Computed values

Crystal; System; Functional; Remark; Result
reaction Si(CH3)(OC(CF3)(CHC(CF3)(O)))* → hfac* + SiCH3* on Ir(111); hfac: hexafluoroacetylacetonate; r2SCAN+rVV10//rev-vdW-DF2; not checked against measurements; reaction energy with each species adsorbed separately 0.23 eV
gas-phase dissociation Pd(PMe3) → Pd + PMe3; -; B2GP-PLYP-D3(BJ)//ωB97X-D3(BJ); not checked against measurements; BDE(0 K) 2.23 eV
HfO2 (Pca2₁) doped with Sn at 3.12% of the cation sublattice; stress-free, one quasi-random Hf31SnO64 cell, lowest unconstrained path found for polarization reversal in 32 formula units; LDA; not checked against measurements; transition-state energy for polarization switching, relative to the initial polar state 59.1 meV per formula unit
Au_6 on θ-TaN(0001) terminated by 1 ML NH at the next N sites; lowest form found, unreacted with the surface; r2SCAN+rVV10; "this method missed its lab check; a larger cell may hold a lower, longer shape; the program warned about an electronic state; the slab's magnetism may be an artefact; an idealized termination"; "energy gain per atom on clustering of isolated adatoms (positive if clustering is favorable) 1.16 eV; energy cost of splitting off one atom as an isolated adatom 1.77 eV; energy per atom relative to the bulk metal 1.34 eV; binding energy per atom relative to free atoms (positive = bound) 2.48 eV; splitting energy into 4-atom + 2-atom adsorbed clusters 1.85 eV; splitting energy into 3-atom + 3-atom adsorbed clusters 1.78 eV"